First-principles data

When Ni1 Ti1 Zr1 [P4/nmm] is calculated with DFT-HSE06, the theoretical band gap is 0.00 eV.

We ran SCAN on Si3 Sn1 [P3m1] (at 1 GPa) (remark: doubtful: the gap is so narrow that the bands may be crossed or inverted) and found that its theoretical band gap is 0.14 eV.

When Al2 B1 Ga1 N4 [I-4] (at 9 GPa) is calculated with DFT (LDA), the theoretical band gap is 3.06 eV.

When IrAl5 [Pmmm] (+1.6% biaxial strain in the (010) plane) is calculated with HISS, the theoretical band gap is 0.00 eV.